Task: estimate the MACE-MPA-0 (machine-learned potential) result for LaScSe2O2 (Aea2, #41) (remark: doubtful: the cell and its end members may not have kept one structure).
Answer: energy of mixing ΔE_mix (reference states: ScSeO and LaSeO, both in space group Cmce) 35.99 meV/atom